fluorinated monoclinic HfO2(-111) at a coverage of 18.3 F nm⁻², recoil ejection of O from the surface, PKA: O, 3 O-Hf bonds to the surface, depth 1.84 Å below the highest atom, polar angle 50° from the outward normal, random unblocked azimuth, 1.31 nm² cell, 0 K by HSE06 on r2SCAN geometries (remark: not checked against measurements) → energy to remove a neutral O atom to infinity without relaxation 9.54 eV
bare MgO(100) surface, recoil ejection of Mg from the surface, PKA: Mg, 5 Mg-O bonds to the surface, depth 0.04 Å below the highest atom, polar angle 50° from the outward normal, random unblocked azimuth, 1.41 nm² cell, 0 K by RPBE on r2SCAN geometries (remark: not checked against measurements) → energy to remove a neutral Mg atom to infinity without relaxation 9.47 eV